[DFT (LDA)] cubic CdMg3S4 (P-43m), (111) in-plane biaxial strain of -4.5%, no out-of-plane cell relaxation: hole mass (harmonic mean over directions) = 0.583 m_e
[DFT (PBE)] monoclinic Pb6SeTe5 (P2/m), sheared by +4.5% between the [100] and [001] axes: hole mass (harmonic mean over directions) = 0.115 m_e, energy relative to the unstrained cell = 8.811 meV/atom, shear stress = 1.845 GPa
[DFT (PBEsol)] orthorhombic SnGeSi2O8 (Pmmm), +1% uniaxial strain parallel to [010]: hole mass (harmonic mean over directions) = 1.348 m_e, energy relative to the unstrained cell = 1.130 meV/atom, uniaxial stress, positive in tension = 4.198 GPa
[DFT (PBE)] monoclinic W2ZnMgO8 (P2), (001) in-plane biaxial strain of +3%, no out-of-plane cell relaxation: hole mass (harmonic mean over directions) = 2.675 m_e, energy relative to the unstrained cell = 15.05 meV/atom, mean in-plane stress, positive in tension = 6.635 GPa
[DFT (LDA)] ferruccite (NaBF4) (Cmcm), sheared by +1.2% between the [010] and [001] axes (remark: doubtful): hole mass (harmonic mean over directions) = 4.591 m_e
[DFT (PBE)] TeO2, 2D sheet (remark: doubtful): hole mass (harmonic mean over directions) = 0.629 m_e
[RPBE] rhombohedral SnBi2PbO6 (R3), biaxially strained by +1% in the (10-10) plane: hole mass (harmonic mean over directions) = 1.345 m_e
[PBE+D3(BJ)] trigonal CaB2I8 (P-3m1): hole mass (harmonic mean over directions) = 2.315 m_e
[LAK] orthorhombic AgBF4 (Cmcm) (remark: doubtful): hole mass (harmonic mean over directions) = 5.237 m_e
[r2SCAN+D3(BJ)-ATM] orthorhombic Ga2LiNaSe4 (C222_1), +1% uniaxial strain parallel to [010]: hole mass (harmonic mean over directions) = 0.799 m_e
[DFT (PBE)] monoclinic Al3GaSc2N6 (Cm): hole mass (harmonic mean over directions) = 0.376 m_e
[DFT (r2SCAN)] zinc-blende TiC (remark: doubtful): hole mass (harmonic mean over directions) = 0.905 m_e